DFT results

crystal, space group, system, functional, remark, "change in the work of rigid separation from the pure host value, per ruthenium atom [eV]", rigid-block cohesive strength estimated at the separation of maximum traction in r2SCAN [GPa], "relative shift of the maximum traction from the pure-crystal value, estimated at the opening of maximum traction in r2SCAN [%]"
molybdenum disilicide, No. 139, "cleavage fracture on a (001) plane decorated with Ru_Mo substitutional defects, C11b structure, 2.44 Ru per nm² or 1 per 4 primitive cells of the plane, charge-neutral cell, cleaved between atomic planes 1.33 Å apart, Si-terminated on both sides", r²SCAN+rVV10 on r²SCAN geometries, not checked against measurements, -0.77, 35.8, -1.5
Mo, Im-3m, "cleavage through a sheet of Ru on Mo sites in the (100) plane, 2.52 Ru per nm² or 1 per 4 primitive cells of the plane, neutral cell, cut between atomic planes 1.58 Å apart", RPBE on rescaled r²SCAN geometries, not checked against measurements; may be of another magnetic state, -1.18, 34.9, -6.0